Computed values

Compound  Space group  System  Method  Remark  Result
a-In–Ga–Zn–O with cation ratio In:Ga:Zn = 1:1:2  -  O atom (bonded to 1 In, 1 Ga and 1 Zn; 3.18 Å from the defect) at an O vacancy holding two H (charge +2; as one H on metal and a hydroxyl; the missing O was bonded to 1 Ga and 2 Zn; nearest metals Ga at 1.9 Å, Zn at 2.0 Å, Zn at 2.5 Å, Ga at 3.3 Å and Zn at 3.4 Å)  r²SCAN  not checked against measurements; a learned potential made the glass; without the cell's charged background, about 0.2 eV higher per unit of positive charge; with the core hole its sign may differ  initial-state O 1s binding-energy shift (relative to its element's mean in the defect-free film) 0.10 eV; initial-state O 1s binding-energy shift (relative to the same atom without the defect) 0.15 eV
Ta at the coincidence interface of Cu(111) with Ta-terminated trigonal Ta2N(0001)  -  solute coverage 1 atom per 0.72 nm², 13:9 coincidence cell, 13.9° rotation, Ta₂N strained -1.2% and -1.2%  RPBE  not checked against measurements; an idealized interface, with no sites tried inside the Ta2N  segregation energy from a substitutional site in bulk Cu (negative if bound) (most stable site) -0.76 eV
H-saturated Si(001)-(2×1) surface  -  reaction GaCH3(g) + H* → GaH(CH3)* (insertion in a surface bond) at a surface Ge atom next to Ge, simulation cell of area 2.36 nm²  transition-state theory on rev-vdW-DF2//r2SCAN+rVV10  not checked against measurements  log10 of the rate of crossing the barrier in s⁻¹ (from the gas at 1 Torr, per free site, 400 °C) 1.8; log10 of the rate of crossing the barrier in s⁻¹ (from the gas at 1 Torr, per free site, 600 °C) 2.0; log10 of the rate of crossing the barrier in s⁻¹ (from the gas at 1 Torr, per free site, 800 °C) 2.2; log10 of the rate of crossing the barrier in s⁻¹ (from the gas at 1 Torr, per free site, 1000 °C) 2.4; log10 of the rate constant of crossing the barrier in s⁻¹ (from the adsorbed state, 400 °C) 7.5; log10 of the rate constant of crossing the barrier in s⁻¹ (from the adsorbed state, 600 °C) 8.6
a (110) superlattice of perovskite SrTiO3 and SrHfO3  -  2 and 2 cation planes in turn, stress-free, space group Pc  r2SCAN+rVV10  not checked against measurements  computed band gap 3.10 eV
Si  -  antimony–gold defect pair (Sb_Si–Au_Si), charge -1, spin 1/2, about Cs symmetry, nucleus: Si with 4 Si at 2.36 to 2.37 Å, 3.8 Å from the atom with the most spin, mean of 2 alike  PBEsol on HSE06 geometries  the isotropic part lacks core polarization  isotropic ²⁹Si hyperfine coupling a -15.7 MHz; axial ²⁹Si hyperfine coupling b (A∥ = a + 2b) -3.16 MHz
Ru at the Σ5 (001) twist grain boundary in fcc Ir  -  1.35 solute atoms per nm²  r²SCAN  this method missed its lab check  segregation energy from its most stable site in bulk Ir (negative if bound) (most stable site) -0.05 eV
HfSiO₄  I4₁/amd, tetragonal  titanium–boron defect pair (Ti_Hf–B_Si), charge 0, spin 1/2, about Cs symmetry, nucleus: Si with 4 O at 1.62 to 1.64 Å, 3.14 Å from the atom with the most spin  DD-PBE0 on HSE06 geometries  a lower, rearranged state exists; the isotropic part lacks core polarization  isotropic ²⁹Si hyperfine coupling a 1.39 MHz; axial ²⁹Si hyperfine coupling b (A∥ = a + 2b) -0.41 MHz
the reaction SiH3CH3* → SiH2CH3* + H* on Ni/Si-terminated NiSi(111) precovered with 6.9 Cl per nm²  -  1.16 nm² cell  harmonic transition-state theory on r2SCAN+rVV10//rev-vdW-DF2  the same calculation in rev-vdW-DF2 missed its lab check on clean surfaces' barriers; the saddle has no imaginary mode on a rigid slab; the surface itself rearranges  log10 of the forward rate constant in s⁻¹ (200 °C) 11.6; log10 of the forward rate constant in s⁻¹ (300 °C) 11.6; log10 of the forward rate constant in s⁻¹ (400 °C) 11.7